Computed values

## monoclinic ZrO2 in P21/c, C on O's site next to Sr on Zr's site, charge -1, spin 1/2, on the O site with 3 Zr at a mean 2.09 Å, about C1 symmetry, nucleus: Zr with 6 O at 2.04 to 2.32 Å and 1 C at 2.27 Å, 2.27 Å from the atom with the most spin
r2SCAN on HSE06 geometries results
remark: the sign means little, as η is near 1
quadrupole coupling eQVzz/h of ⁹¹Zr: 30.3 MHz

## ordered Hf₀.₅Zr₀.₅O₂ in Pc, monoclinic, F–La defect pair (F_{O}–La_{Hf}), polar orthorhombic phase, Hf and Zr in alternate (001) planes, charge +1, spin 1/2, on the O site with 1 Hf and 2 Zr at a mean 2.11 Å, about C1 symmetry, nucleus: Zr with 7 O at 2.01 to 2.35 Å, 2.11 Å from the atom with the most spin
PBEsol on HSE06 geometries results
remark: a lower, rearranged state exists
quadrupole coupling eQVzz/h of ⁹¹Zr: -15.3 MHz
net spin on the atom (in its Voronoi cell): -0.007 electrons

## ferroelectric orthorhombic HfO₂, Si–Zr defect pair (Si_{Hf}–Zr_{Hf}), charge -1, spin 1/2, about C1 symmetry, nucleus: Zr with 7 O at 2.06 to 2.26 Å, part of the defect, 3.26 Å from the atom with the most spin
DD-PBE0 on HSE06 geometries results
remark: the electron may be partly the host's own
quadrupole coupling eQVzz/h of ⁹¹Zr: 26.4 MHz
net spin on the atom (in its Voronoi cell): 0.006 electrons

## wurtzite AlN, Ti–Zr defect pair (Ti_{Al}–Zr_{Al}), charge -1, spin 1/2, about Cs symmetry, nucleus: Zr with 5 N at 2.09 to 2.59 Å, part of the defect and with the most spin
HSE results
remark: not checked against measurements; the ground state is unsure
quadrupole coupling eQVzz/h of ⁹¹Zr: 34.2 MHz
field-gradient asymmetry η: 0.54